r2SCAN+rVV10 gives polar orthorhombic (Pca21) HfO2 with Gd on 6.25% of the cation sites and compensating vacancies on 1.56% of the O sites ((111)-oriented film at -2% biaxial strain, single Hf30Gd2O63 special quasirandom structure) an average AIM (Bader) charge of O of -1.36 e.

r2SCAN+rVV10 gives tetragonal P42/nmc Hf0.5Zr0.5O2 (in-plane lattice fixed to the polar phase's (101) plane at -3% biaxial strain, most stable orientation of this phase, one Hf16Zr16O64 special quasirandom structure) an average AIM (Bader) charge of O of -1.35 e.